Calculations on Y2PdAg (P4/mmm) with r2SCAN yield an interband ε2 (0.5 eV) of 31, an interband ε2 (0.75 eV) of 17, an interband ε2 (1 eV) of 13, an interband ε2 (1.25 eV) of 10, an interband ε2 (1.5 eV) of 7.0 and an interband ε2 (2 eV) of 7.4.
Calculations on Sr2BiO4 (Pbam) with r2SCAN yield an interband ε2 (0.5 eV) of 0.01, an interband ε2 (0.75 eV) of 0.00, an interband ε2 (1 eV) of 0.00, an interband ε2 (1.25 eV) of 0.00, an interband ε2 (1.5 eV) of 0.00 and an interband ε2 (2 eV) of 0.01.
With r2SCAN, we obtain for La3Cu4Al4 (I-43m) an interband ε2 (0.5 eV) of 47, an interband ε2 (0.75 eV) of 44, an interband ε2 (1 eV) of 47, an interband ε2 (1.25 eV) of 37, an interband ε2 (1.5 eV) of 25 and an interband ε2 (2 eV) of 25.
Calculations on HfIrGe (P-62m) with r2SCAN yield an interband ε2 (3 eV) of 22 and an interband ε2 (5 eV) of 14.
With r2SCAN, we obtain for Fe2NiSi (I4/mmm) an interband ε2 (3 eV) of 13 and an interband ε2 (5 eV) of 7.7.
With r2SCAN, we obtain for AgBi2TeO8 (C2/m) an interband ε2 (0.5 eV) of 16, an interband ε2 (0.75 eV) of 13, an interband ε2 (1 eV) of 10, an interband ε2 (1.25 eV) of 5.0, an interband ε2 (1.5 eV) of 5.2 and an interband ε2 (2 eV) of 3.0.
With r2SCAN, we obtain for PrPtSn (Pnma) an interband ε2 (0.5 eV) of 40, an interband ε2 (0.75 eV) of 27, an interband ε2 (1 eV) of 26, an interband ε2 (1.25 eV) of 24, an interband ε2 (1.5 eV) of 18 and an interband ε2 (2 eV) of 12.
With r2SCAN, we obtain for Ta2RhPt6 (C2/m) an interband ε2 (0.5 eV) of 69, an interband ε2 (0.75 eV) of 54, an interband ε2 (1 eV) of 44, an interband ε2 (1.25 eV) of 49, an interband ε2 (1.5 eV) of 44 and an interband ε2 (2 eV) of 27.
With r2SCAN, we obtain for Zr4CS (C2/m) an interband ε2 (0.5 eV) of 44, an interband ε2 (0.75 eV) of 34, an interband ε2 (1 eV) of 27, an interband ε2 (1.25 eV) of 26, an interband ε2 (1.5 eV) of 24 and an interband ε2 (2 eV) of 18.
Calculations on Y3PdGe3 (C2/m) with r2SCAN yield an interband ε2 (3 eV) of 13 and an interband ε2 (5 eV) of 9.3.
With r2SCAN, we obtain for Hf6InSn (P4/mmm) an interband ε2 (0.5 eV) of 73, an interband ε2 (0.75 eV) of 51, an interband ε2 (1 eV) of 51, an interband ε2 (1.25 eV) of 42, an interband ε2 (1.5 eV) of 33 and an interband ε2 (2 eV) of 17.
Calculations on Ru4AuAl5 (P4/mmm) with r2SCAN yield an interband ε2 (3 eV) of 9.5 and an interband ε2 (5 eV) of 7.5.
With r2SCAN, we obtain for Fe2Co2Al (R-3m) an interband ε2 (0.5 eV) of 38, an interband ε2 (0.75 eV) of 17, an interband ε2 (1 eV) of 12, an interband ε2 (1.25 eV) of 12, an interband ε2 (1.5 eV) of 16 and an interband ε2 (2 eV) of 19.
Calculations on MnFeCoAl (F-43m) with r2SCAN yield an interband ε2 (0.5 eV) of 30, an interband ε2 (0.75 eV) of 7.2, an interband ε2 (1 eV) of 17, an interband ε2 (1.25 eV) of 25, an interband ε2 (1.5 eV) of 30 and an interband ε2 (2 eV) of 26.
With r2SCAN, we obtain for EuIr2B2 (Fddd) an interband ε2 (0.5 eV) of 40, an interband ε2 (0.75 eV) of 39, an interband ε2 (1 eV) of 24, an interband ε2 (1.25 eV) of 19, an interband ε2 (1.5 eV) of 14 and an interband ε2 (2 eV) of 11.
Calculations on YScPt2Ga4 (Amm2) with r2SCAN yield an interband ε2 (3 eV) of 12 and an interband ε2 (5 eV) of 9.7.
With r2SCAN, we obtain for Ni5GaS (P4/mmm) an interband ε2 (0.5 eV) of 63, an interband ε2 (0.75 eV) of 54, an interband ε2 (1 eV) of 54, an interband ε2 (1.25 eV) of 52, an interband ε2 (1.5 eV) of 34 and an interband ε2 (2 eV) of 22.
With r2SCAN, we obtain for AgAl5 (P-3m1) an interband ε2 (3 eV) of 8.5 and an interband ε2 (5 eV) of 1.8.
Calculations on TaPd5Ag2 (I4/mmm) with r2SCAN yield an interband ε2 (0.5 eV) of 37, an interband ε2 (0.75 eV) of 21, an interband ε2 (1 eV) of 25, an interband ε2 (1.25 eV) of 37, an interband ε2 (1.5 eV) of 29 and an interband ε2 (2 eV) of 37.
Calculations on ordered Sr0.75Ca0.25Mg (P4/mmm) with r2SCAN yield an interband ε2 (3 eV) of 4.5 and an interband ε2 (5 eV) of 1.6.
Calculations on Ba2Ir2Ge2B (C2/m) with r2SCAN yield an interband ε2 (0.5 eV) of 6.8, an interband ε2 (0.75 eV) of 12, an interband ε2 (1 eV) of 17, an interband ε2 (1.25 eV) of 17, an interband ε2 (1.5 eV) of 13 and an interband ε2 (2 eV) of 10.
Calculations on ordered Ga0.7Al0.3 (P-1) with r2SCAN yield an interband ε2 (0.5 eV) of 252, an interband ε2 (0.75 eV) of 146, an interband ε2 (1 eV) of 113, an interband ε2 (1.25 eV) of 91, an interband ε2 (1.5 eV) of 66 and an interband ε2 (2 eV) of 31.
With r2SCAN, we obtain for MnZn3 (P63/mmc) an interband ε2 (3 eV) of 14 and an interband ε2 (5 eV) of 11.
With r2SCAN, we obtain for PdPt15Cu4 (P4/mmm) an interband ε2 (3 eV) of 10 and an interband ε2 (5 eV) of 4.4.